r2SCAN run on BN in F-43m, C on B's site next to C on N's site, charge 0 (remark: such values missed their lab check, which had only other elements) finished: initial-state B 1s binding-energy shift from the perfect crystal (mean over 3 atoms 2.0 Å from the defect's centre) = -1.03 eV, initial-state B 1s binding-energy shift from the perfect crystal (mean over 6 atoms 2.7 Å from the defect's centre) = 0.16 eV, initial-state B 1s binding-energy shift from the perfect crystal (mean over 2 atoms 3.2 Å from the defect's centre) = 0.18 eV